{"formula": "MgAl2Se4", "sg": "#166", "xc": "HSE06 with spin–orbit coupling", "intrinsic electrical conductivity divided by the relaxation time at 900 K [×10¹⁸ per Ω m s]": 2.9e-05}
{"formula": "RhAu2In2Bi2", "sg": "#12", "xc": "r²SCAN", "electric field gradient (EFG) Vzz at gold nuclei [×10²¹ V/m²]": -22.2, "EFG asymmetry (Au)": 0.43, "Au quadrupolar coupling constant CQ (absolute value) [MHz]": 293, "frequency of the uppermost Au NQR line [MHz]": 151}
{"formula": "BeSeO3·H2O", "sg": "#19", "case": "C on the O site, 4a site (0.21, 0.83, 0.88), most favorable growth conditions for the defect", "xc": "r²SCAN with HSE06 band edges", "formation energy (charge +3, Fermi level at VBM) [eV]": 1.95}
{"formula": "HfAuSi", "sg": "Cmcm", "xc": "r²SCAN", "Au quadrupolar coupling constant CQ (absolute value) [MHz]": 77.0, "frequency of the uppermost Au NQR line [MHz]": 43.3, "EFG asymmetry (Si)": 0.25}